Simulation summary

r²SCAN run on chalcopyrite AgGaS2, bismuth substituting for gallium, 1 of 8 replaced finished: calculated widest gap near the Fermi level = 1.507 eV, calculated gap between filled and empty levels = 1.507 eV; vs expt.: undoped AgGaS2 (I-42d): band gap 2.62 eV (298 K)
r²SCAN run on Ba6 Ir1 Pt1 (R-3) finished: energy of formation = -0.37 eV/atom
r2SCAN+rVV10 run on C2 Se1 Sn1 Ti4 (11-20) (P-6m2), slab thickness = 8.0 Å finished: density of states within about 0.2 eV of the Fermi level = 0.488 states/eV per atom
GAM run on Ca1 Zn2 (P63/mmc), aluminum substituting for zinc (6-fold site), 1 of 24 replaced finished: density of states within about 0.4 eV of the Fermi level = 0.495 states/eV per atom
EV93 run on Mg1 O6 Zn5 (100) (C2/m), slab thickness = 6.4 Å finished: ionization energy = 4.30 eV
MACE-MPA-0 (machine-learned potential) run on BaSrTe2 (R3m), As substituting for Te (site 2 of 2), 1 in 14 finished: substitution energy = 1.85 eV
PET-OMat-S (machine-learned potential) run on As1 Ga6 In2 P3 Sb4 (Fmm2) finished: energy of formation = -0.19 eV/atom
AM05 run on Ge1 Si1 Zr1 (Pm) finished: volume = 17.0 Å³/atom